{"compound": "LaYO3", "space_group": "P3m1", "system": "+2.4% uniaxial strain along [1-100]", "method": "LDA", "volume [A^3/atom]": 14}